When BaSrAg₂PSb (space group No. 44) is calculated with SevenNet-0 (machine-learned potential) (remark: without LO-TO splitting), the highest-frequency Γ mode without LO–TO splitting is 188 cm⁻¹.

We ran rVV10 on C8H32N4O16P4 (space group I-4) (at 2 GPa) (remark: without LO-TO splitting) and found that its highest-frequency Γ mode without LO–TO splitting is 3297 cm⁻¹.

When Pt₂NiSn (space group No. 123) is calculated with LDA (remark: without LO-TO splitting), the highest-frequency Γ mode without LO–TO splitting is 211 cm⁻¹.

We ran PET-MAD-S 1.6 (machine-learned potential) on InSc₂Al₄N₇ (space group No. 160) (remark: without LO-TO splitting) and found that its highest-frequency Γ mode without LO–TO splitting is 817 cm⁻¹.

When Ti2Nb2IrCu (space group P4/mmm) is calculated with PBEsol (remark: without LO-TO splitting), the highest-frequency Γ mode without LO–TO splitting is 296 cm⁻¹.

We ran PET-OMat-S (machine-learned potential) on TiFe3Tl2 (space group P4/mmm) (remark: without LO-TO splitting) and found that its highest-frequency Γ mode without LO–TO splitting is 235 cm⁻¹.

We ran PET-OMAD-S (machine-learned potential) on PbSi4 (space group Imm2) (remark: without LO-TO splitting) and found that its highest-frequency Γ mode without LO–TO splitting is 473 cm⁻¹.

We ran PBEsol on ScAgSe₂ (space group No. 156) (remark: without LO-TO splitting) and found that its highest-frequency Γ mode without LO–TO splitting is 258 cm⁻¹.

When Al₃BNP₃ (space group No. 8) is calculated with PBEsol (remark: without LO-TO splitting), the highest-frequency Γ mode without LO–TO splitting is 724 cm⁻¹.

When NaLiHgTe₂ (space group No. 119) is calculated with LDA (remark: without LO-TO splitting), the highest-frequency Γ mode without LO–TO splitting is 274 cm⁻¹.

We ran PET-OMAD-S (machine-learned potential) on AgCd₂AlSe₄ (space group No. 8) (remark: without LO-TO splitting) and found that its highest-frequency Γ mode without LO–TO splitting is 367 cm⁻¹.

We ran HISS on Sc₃SnP₂ (space group No. 194) (remark: without LO-TO splitting) and found that its highest-frequency Γ mode without LO–TO splitting is 373 cm⁻¹.

We ran PBEsol on MgTiHgGa (space group No. 47) (remark: without LO-TO splitting) and found that its highest-frequency Γ mode without LO–TO splitting is 296 cm⁻¹.

We ran GFN1-xTB (tight binding) on HfPd8 (space group I4/mmm) (remark: without LO-TO splitting) and found that its highest-frequency Γ mode without LO–TO splitting is 163 cm⁻¹.

When Zn5HgO6 (space group C2/m) is calculated with MACE-MPA-0 (machine-learned potential) (remark: without LO-TO splitting), the highest-frequency Γ mode without LO–TO splitting is 486 cm⁻¹.

We ran PET-OMAD-S (machine-learned potential) on Hg₃PI₃ (space group No. 6) (remark: without LO-TO splitting) and found that its highest-frequency Γ mode without LO–TO splitting is 337 cm⁻¹.